Simulation summary

PBEsol gives Hf3Pd2Zn (No. 99) a density of states within about 0.2 eV of the Fermi level of 0.793 states/eV per atom, a shear modulus (Hill average) of 49.06 GPa, a Young's modulus (Hill average) of 132.4 GPa, an elastic constant C11 of 188.2 GPa, an elastic constant C12 of 119.3 GPa and an elastic constant C13 of 132.6 GPa.